DFT results

With HSE06, we obtain for a H interstitial neighboring Ta incorporated on the W sublattice in 2H-WSe2 (2H polytype, at the measured lattice, charge 0, C2v symmetry, local vibrational mode: the 2nd highest of 3) a harmonic wavenumber of 1377 cm-1.
With r2SCAN, we obtain for an O interstitial neighboring W incorporated on the Hf sublattice in ordered Hf0.5Zr0.5O2 (Pc, No. 7) (polar orthorhombic phase, Hf and Zr in alternate (001) planes, charge +2, at a 3-fold site of O, C1 symmetry, local vibrational mode: the only one, mainly a stretch of O-O) (remark: its lab check passed, but had no case like this) a harmonic wavenumber of 960 cm-1, a harmonic wavenumber (¹⁸O in place of ¹⁶O at the defect's O) of 939 cm-1 and a harmonic wavenumber (¹⁸O in place of ¹⁶O at an O 1.44 Å from the defect's O) of 930 cm-1.
With PBEsol, we obtain for the band of the skeletal bend at N bonded to two C and Ta (mixed with the Ta-N stretch of N bonded to two C and Ta; rock of CH3 bonded to N; one mode per cell) at the reacting site after the step Ta(NMe2)5 → Ta(NMe2)4* + NMe2* on bare Ru(0001) (1.0 nm² cell) (remark: such values missed their lab check in r2SCAN+rVV10; another conformer than in r2SCAN+rVV10; the product may have lower forms) a harmonic wavenumber of 510 cm-1.
Calculations on the band of the antisymmetric Si-O stretch of O bonded to Mo and Si (one mode per cell) at the reacting site after the step O-H* + (O)2MoCl3* → (O)3MoCl2* + HCl (earlier: MoCl5 binds at O-H and loses Cl as HCl, then the grafted group loses Cl as HCl to another O-H) on amorphous SiO2 with 4.1 OH per nm² (1.5 nm² cell) with rev-vdW-DF2 (remark: such values missed their lab check in r2SCAN+rVV10; one small patch, and a learned potential made the glass; the product may have lower forms) yield a harmonic wavenumber of 785 cm-1.
With RPBE at r²SCAN's lattice, we obtain for a H interstitial neighboring F incorporated on the O sublattice in ZrSiO4 (I41/amd, No. 141) (charge 0, C1 symmetry, local vibrational mode: the highest of 4, mainly a stretch of Si-H) a harmonic wavenumber of 2283 cm-1.
With HSE06 at r²SCAN's lattice, we obtain for Al on C's site next to interstitial C in C (Fd-3m) (charge -2, Cs symmetry, local vibrational mode: the highest of 5 found about its light atoms, mainly a stretch of C-C) (remark: the defect has a further local mode, which wasn't calculated) a harmonic wavenumber of 1860 cm-1.
Calculations on a F interstitial neighboring Cd incorporated on the Ga sublattice in wurtzite GaN (P63mc, No. 186) (charge -1, C1 but nearly Cs symmetry, local vibrational mode: the 3rd highest of 8, mostly of atoms other than the defect's F) with HSE06 at r²SCAN's lattice (remark: may lie within the host's longitudinal optical band) yield a harmonic wavenumber of 756 cm-1.
With r2SCAN, we obtain for Zr incorporated on the La sublattice neighboring Al incorporated on the La sublattice in A-La2O3 (charge +1, C1 but nearly Cs symmetry, local vibrational mode: the 2nd highest of 4 found about its light atoms) (remark: its lab check passed, but had no case like this) a harmonic wavenumber of 700 cm-1.
Calculations on substitutional N neighboring substitutional Al in α-Ge (at the measured lattice, charge 0, C3v symmetry, local vibrational mode: the 3rd highest of 4, shared by the defect's N and Al, 2-fold degenerate) with r2SCAN yield a harmonic wavenumber of 325 cm-1, a harmonic wavenumber (64-site cell, one k-point) of 330 cm-1 and a harmonic wavenumber (¹⁵N in place of ¹⁴N at the defect's N) of 324 cm-1.
With HSE06 at r²SCAN's lattice, we obtain for N incorporated on the P sublattice neighboring Be incorporated on the In sublattice in cubic InP (F-43m, No. 216) (charge +2, Cs symmetry, local vibrational mode: the 2nd highest of 9 found about its light atoms) a harmonic wavenumber (64-site cell, one k-point) of 763 cm-1.
Calculations on the band of the bend of OH bonded to three Al (the 2nd highest in wavenumber of 4 such; one mode per cell) at the reacting site after the step O-H* + HfCl4 → O-HfCl3* + HCl on hydroxylated α-Al2O3(1-102) slab bearing 4.1 terminal and 4.1 bridged OH per square nanometer of surface (cell area 1.2 nm²) with r²SCAN+rVV10 (remark: such values missed their lab check in r2SCAN+rVV10; the product may have lower forms) yield a harmonic wavenumber of 1126 cm-1 and a harmonic wavenumber with D in place of H of 811 cm-1.
Calculations on the band of the symmetric N-C stretch of CH3 bonded to N (mixed with the rock of CH3 bonded to N; 3 modes per cell) at the reacting site after the step O-H* + Hf(NMe2)4 → O-Hf(NMe2)3* + HNMe2 on AlN(10-10) with 1 ML OH atop surface Al and 1 ML H atop surface N (one per site) (cell area 0.9 nm²) with PBEsol (remark: the product may have lower forms) yield a harmonic wavenumber (intensity-weighted mean) of 965 cm-1.